First-principles data

Calculations on the (110) surface plane of L21 GaNi2Hf (8.5 Å film) with HSE yield a work function Φ of 4.01 eV. With r2SCAN+SOC, we obtain for the (100) surface plane of Ga2Cu2Y (P4/nmm) (6.1 Å film) a work function Φ of 3.95 eV. With vdW-DF3-opt2, we obtain for the (100) surface plane of AlPt2Mg (I4/mmm) (10.2 Å film) a work function Φ of 4.65 eV. With GGA-PBEsol, we obtain for the (100) surface plane of Al3CuNd (I4mm) (4.2 Å film) a work function Φ of 4.01 eV. Calculations on a (110) film of MgMnRhPt (about 9 Å thick, with Cd for the outermost Mg) with MGGAC yield a work function Φ of 4.49 eV. With r²SCAN, we obtain for a (110) surface slab of Pt2YMg (about 7 Å thick, with In for the outermost Mg) a work function Φ of 3.90 eV. Calculations on the (001) surface plane of In3Te (Pnma) (16.1 Å film) with r²SCAN yield a work function Φ of 4.00 eV. With vdW-DF3-opt1, we obtain for the (11-20) surface plane of NiRu3Mo2 (P3m1) (8.1 Å film) a work function Φ of 4.48 eV. With r²SCAN, we obtain for the (110) surface plane of ScMg5Ca4 (P4/mmm) (8.0 Å film) a work function Φ of 3.17 eV. Calculations on the (111) surface plane of In2Ti6O (Fm-3m) (14.3 Å film) with GGA-PBEsol yield a work function Φ of 4.46 eV. Calculations on the (10-10) surface plane of ZnTi2N MAX phase (5.2 Å film) with GGA-PBEsol yield a work function Φ of 3.88 eV. With GGA-PBEsol, we obtain for Ga substituting for Sn (site 2 of 2) in a sheet of HfSn2PtSe8 (1 in 6) a work function Φ of 5.61 eV.